Simulation summary

We ran optB86b-vdW on r²SCAN geometries on vacancy-assisted gallium migration in TiSi2 (Cmcm) (substituting for Si, with an Si vacancy partner, cell setting a < c < b) (remark: the same calculation in r2SCAN missed its lab check) and found that its E_a for diffusion at constant c_v is 0.69 eV.
When Re migration by the vacancy mechanism in W2C (P-31m) (on W's site, paired with a vacancy of W) is calculated with r²SCAN (remark: this method missed its lab check), the E_a for diffusion at constant c_v is 2.50 eV.
We ran RPBE on r²SCAN geometries on Cr migration by the vacancy mechanism in RhAl (Pm-3m) (on Al's site, paired with a vacancy of Al) (remark: the same calculation in r2SCAN missed its lab check) and found that its E_a for diffusion at constant c_v is 2.73 eV.
We ran r²SCAN on vacancy-assisted silver migration in VN (P-6m2) (on the V sublattice, in a pair with one V vacancy) (remark: this method missed its lab check; a structure wasn't relaxed in its final electronic state) and found that its E_a for diffusion at constant c_v is 2.14 eV.
We ran r²SCAN on vacancy-assisted potassium migration in AlSc (Pm-3m) (substitutional on the Al site, paired with V_Al) (remark: this method missed its lab check; the whole cell distorts, so it may depend on the cell's size) and found that its E_a for diffusion at constant c_v is 2.31 eV.
We ran PBEsol on r²SCAN geometries on Mn migration by the vacancy mechanism in NbN (P-6m2) (on N's site, paired with a vacancy of N) (remark: the same calculation in r2SCAN missed its lab check; an upper bound; a lower path may be missing) and found that its E_a for diffusion at constant c_v is 2.53 eV.
We ran optB86b-vdW on r²SCAN geometries on vacancy-assisted platinum migration in AlMo3 (Pm-3n) (substitutional on the Mo site, paired with V_Mo) (remark: the same calculation in r2SCAN missed its lab check; an upper bound) and found that its E_a for diffusion at constant c_v is 2.33 eV.
We ran RPBE on r²SCAN geometries on vacancy-assisted copper migration in Al3Ni2 (P-3m1) (substitutional on the Al site, paired with V_Al) (remark: the same calculation in r2SCAN missed its lab check) and found that its E_a for diffusion at constant c_v is 0.90 eV.
We ran PBEsol on r²SCAN geometries on Ir migration by the vacancy mechanism in RuAl (Pm-3m) (on Al's site, paired with a vacancy of Al) (remark: the same calculation in r2SCAN missed its lab check; an upper bound; the vacancy wasn't relaxed in its final electronic state) and found that its E_a for diffusion at constant c_v is 3.04 eV.
We ran optB86b-vdW on r²SCAN geometries on vacancy-assisted manganese migration in MoC (P-6m2) (substitutional on the C site, paired with V_C) (remark: the same calculation in r2SCAN missed its lab check) and found that its E_a for diffusion at constant c_v is 2.15 eV.
When Zn migration by the vacancy mechanism in CoSi2 (Fm-3m) (on Si's site, paired with a vacancy of Si) is calculated with RPBE on r²SCAN geometries (remark: the same calculation in r2SCAN missed its lab check; a structure wasn't relaxed in its final electronic state; an upper bound), the E_a for diffusion at constant c_v is 1.18 eV.
We ran optB86b-vdW on r²SCAN geometries on In migration by the vacancy mechanism in TaC (Fm-3m) (on C's site, paired with a vacancy of C) (remark: the same calculation in r2SCAN missed its lab check) and found that its E_a for diffusion at constant c_v is 2.92 eV.
When Mo migration by the vacancy mechanism in NbAl3 (I4/mmm) (starting from Mo on Al's site and a vacancy of Al, whose lowest pair has Mo moved to Nb's site) is calculated with RPBE on r²SCAN geometries (remark: the same calculation in r2SCAN missed its lab check; an upper bound), the E_a for diffusion at constant c_v is 0.66 eV.
When vacancy-assisted osmium migration in ZrSi2 (Cmcm) (on Zr's site, paired with a Zr vacancy, axes c < a < b) is calculated with optB86b-vdW on r²SCAN geometries (remark: the same calculation in r2SCAN missed its lab check; an upper bound), the E_a for diffusion at constant c_v is 3.41 eV.
We ran RPBE on r²SCAN geometries on vacancy-assisted calcium migration in NbB2 (P6/mmm) (substitutional on the Nb site, paired with V_Nb) (remark: the same calculation in r2SCAN missed its lab check) and found that its E_a for diffusion at constant c_v is 6.00 eV.
When vacancy-assisted yttrium migration in TiRu (Pm-3m) (substitutional on the Ti site, paired with V_Ti) is calculated with PBEsol on r²SCAN geometries (remark: the same calculation in r2SCAN missed its lab check; an upper bound), the E_a for diffusion at constant c_v is 2.47 eV.
We ran RPBE on r²SCAN geometries on vacancy-assisted potassium migration in NbSi2 (P6_222) (substitutional on the Si site, paired with V_Si) (remark: the same calculation in r2SCAN missed its lab check) and found that its E_a for diffusion at constant c_v is 0.23 eV.
When vacancy-assisted zinc migration in HfC (Fm-3m) (substitutional on the Hf site, paired with V_Hf) is calculated with PBEsol on r²SCAN geometries (remark: the same calculation in r2SCAN missed its lab check), the E_a for diffusion at constant c_v is 2.84 eV.
When vacancy-assisted silicon migration in Mo2C (Pbcn) (substituting for Mo, with an Mo vacancy partner, cell setting a < c < b) is calculated with r²SCAN (remark: this method missed its lab check), the E_a for diffusion at constant c_v is 2.17 eV.
When vacancy-assisted rhenium migration in RhSi (Pnma) (Rh-substitutional, in a pair with V_Rh, axes chosen so that c > a > b) is calculated with optB86b-vdW on r²SCAN geometries (remark: the same calculation in r2SCAN missed its lab check), the E_a for diffusion at constant c_v is 2.66 eV.
When vacancy-assisted cobalt migration in Al2Pt (Fm-3m) (substitutional on the Al site, paired with V_Al) is calculated with RPBE on r²SCAN geometries (remark: the same calculation in r2SCAN missed its lab check), the E_a for diffusion at constant c_v is 0.85 eV.
When vacancy-assisted tungsten migration in ZrC (Fm-3m) (substitutional on the Zr site, paired with V_Zr) is calculated with r²SCAN (remark: this method missed its lab check; a lower path may be missing), the E_a for diffusion at constant c_v is 5.27 eV.
We ran r²SCAN on vacancy-assisted zinc migration in Ta2N (P-31m) (substitutional on the Ta site, paired with V_Ta) (remark: this method missed its lab check) and found that its E_a for diffusion at constant c_v is 3.38 eV.
When vacancy-assisted niobium migration in Mo3Si (Pm-3n) (substitutional on the Mo site, paired with V_Mo) is calculated with r²SCAN (remark: this method missed its lab check), the E_a for diffusion at constant c_v is 3.30 eV.